1. CaCdAsI (space group Pmm2), uniaxial [001] strain of +1%: PBEsol lattice parameter along the a axis 4.580 Å, unit-cell parameter b 4.845 Å, c-axis lattice parameter 6.728 Å, theoretical density 3.941 g/cm^3, mean nearest-neighbour distance 2.745 Å, smallest first-neighbour distance of cadmium 2.540 Å
2. RhCo (space group R-3m), -1.5% biaxial strain in the (0001) plane: PBE lattice parameter along the a axis 2.601 Å, c-axis lattice parameter 12.82 Å, theoretical density 10.73 g/cm^3, mean nearest-neighbour distance 2.601 Å, smallest first-neighbour distance of rhodium 2.601 Å, first-shell Rh bond distance (max.) 2.611 Å
3. ScGe2InTe5 (space group P3m1), at 4 GPa: rev-vdW-DF2 lattice parameter along the a axis 4.016 Å, c-axis lattice parameter 17.15 Å, theoretical density 6.537 g/cm^3, mean nearest-neighbour distance 2.832 Å, smallest first-neighbour distance of germanium 2.765 Å, first-shell Ge bond distance (max.) 2.773 Å
4. Ag2NiSn (space group Pmm2): PBEsol lattice parameter along the a axis 4.542 Å, unit-cell parameter b 5.906 Å, c-axis lattice parameter 4.822 Å, theoretical density 10.10 g/cm^3, mean nearest-neighbour distance 2.760 Å, smallest first-neighbour distance of nickel 2.754 Å